Computed values

[HSE] ordered In0.5Al0.5As (No. 160): magnetic moment = 0.00 μB per atom
[r²SCAN] BaPb (No. 63): magnetic moment = 0.00 μB per atom
[HSE06+D3] α-BeCl2: magnetic moment = 0.00 μB per atom
[r²SCAN] Bi2TiNbO7 (No. 5) (remark: the magnetic order is undecided): magnetic moment = 0.09 μB per atom
[r²SCAN] Y4NiN3 (No. 63): magnetic moment = 0.00 μB per atom
[GGA-PBEsol] Zr3C2Cl2 (No. 164): magnetic moment = 0.00 μB per atom
[r²SCAN] CoRhSi4 (No. 141): magnetic moment = 0.00 μB per atom
[r²SCAN] MgTa2O4 (Pnnm): magnetic moment = 0.00 μB per atom
[r²SCAN] Sr8Zr2Ta19Fe19Co2Sb21S8 (P3m1): magnetic moment = 0.00 μB per atom
[r²SCAN] MoRu3Si4 (No. 146): magnetic moment = 0.00 μB per atom
[rev-vdW-DF2] Ba2SnSbN (No. 160): magnetic moment = 0.00 μB per atom
[r²SCAN] Li5Ni4GaTi2O12 (No. 5): magnetic moment = 0.00 μB per atom
[r²SCAN] Li2B (No. 71): magnetic moment = 0.00 μB per atom
[r²SCAN] BaSrV2O6 (No. 123): magnetic moment = 0.20 μB per atom
[r²SCAN+rVV10] MnTaTe (No. 216): magnetic moment = 0.00 μB per atom
[r²SCAN] PdAl2O4 (No. 122): magnetic moment = 0.00 μB per atom
[r²SCAN] CeThON2 (No. 156): magnetic moment = 0.00 μB per atom
[r²SCAN] Nb3Bi2 (No. 166): magnetic moment = 0.00 μB per atom
[r²SCAN] Ca2YCu2Si2S (No. 194): magnetic moment = 0.00 μB per atom
[r²SCAN] YHf3O3N3 (No. 148): magnetic moment = 0.00 μB per atom
[r²SCANh] SrNbO2N (No. 46): magnetic moment = 0.00 μB per atom
[r²SCAN] CoNi2Ga2Ge (Amm2): magnetic moment = 0.00 μB per atom
[r²SCAN+U] BaSrCu4O4 (No. 119): magnetic moment = 0.00 μB per atom
[r²SCAN] Sr2NiZn2As3 (P63/mmc) (remark: the magnetic order is undecided): magnetic moment = 0.03 μB per atom